DFT results

[PBEsol0] BaSrTiSnO6 (F-43m) (remark: doubtful: it includes the strain energy of another functional's geometry): enthalpy of mixing ΔH_mix from the Fm-3m end members Ba2TiSnO6 and Sr2TiSnO6 = 4.673 meV/atom